Compound; Case; Theory; Net number of unpaired spins (0.35 Å apart); Net number of unpaired spins (0.4 Å apart); Net number of unpaired spins (0.45 Å apart); Net number of unpaired spins (0.5 Å apart); Net number of unpaired spins (0.6 Å apart); Net number of unpaired spins (0.7 Å apart)
an isolated pair of neutral Nb and Lu atoms; lowest electronic state found, spin-unrestricted; scalar-relativistic r2SCAN; 4; 0.00; 0.00; 0.00; 0.00; 0.00